Simulation summary

* AgInPtRh in F-43m: DFT (r2SCAN) states at Fermi level with spin-orbit coupling 0.20 per eV per atom
* Y2TiIr2 in C2/c: DFT (r2SCAN) states at Fermi level with spin-orbit coupling 0.85 per eV per atom, cohesive energy with spin-orbit coupling 5.97 eV/atom
* La12Si5Bi in Immm: DFT (r2SCAN) states at Fermi level with spin-orbit coupling 0.68 per eV per atom
* Zr6C4Sb in Cmcm: DFT (r2SCAN) states at Fermi level with spin-orbit coupling 0.19 per eV per atom
* Hf2TiIn in I4/mmm: DFT (r2SCAN) states at Fermi level with spin-orbit coupling 0.67 per eV per atom
* IrPt2Sc in P4/mmm: DFT (r2SCAN) states at Fermi level with spin-orbit coupling 0.61 per eV per atom, cohesive energy with spin-orbit coupling 6.08 eV/atom
* ordered Hf0.5Zr0.5Ru in Fm-3m: DFT (r2SCAN) states at Fermi level with spin-orbit coupling 0.19 per eV per atom, cohesive energy with spin-orbit coupling 6.75 eV/atom
* Y2PtAgAl4 in Amm2: DFT (r2SCAN) states at Fermi level with spin-orbit coupling 0.26 per eV per atom
* MgPdSn in F-43m: DFT (r2SCAN) states at Fermi level with spin-orbit coupling 0.42 per eV per atom
* HfMoPtTi in F-43m: DFT (r2SCAN) states at Fermi level with spin-orbit coupling 0.35 per eV per atom
* PtScSn in P-62m: DFT (r2SCAN) states at Fermi level with spin-orbit coupling 0.31 per eV per atom
* ErOs2Si2 in I4/mmm: DFT (r2SCAN) states at Fermi level with spin-orbit coupling 0.53 per eV per atom